Computed values

clean Ru(0001), reaction Hf(NEtMe)4 → C12H31HfN4* + H* (by C-H scission; Hf(NEtMe)4 = tetrakis(ethylmethylamido)hafnium) at a full inhibitor layer of (dimethylamino)trimethylsilane (bound by SiMe3(NMe2) → SiC5H14N* + ½ H2; 1.9 per nm²), less one molecule per cell,, in-plane cell area 1.57 nm² / r2SCAN+rVV10 (remark: an unconfirmed saddle; the inhibitors move aside, over an unknown barrier) / TS bond length of the reacting C–H pair 1.51 Å / TS bond length of the reacting H–Ru pair 1.64 Å / TS bond length of the reacting C–Ru pair 2.29 Å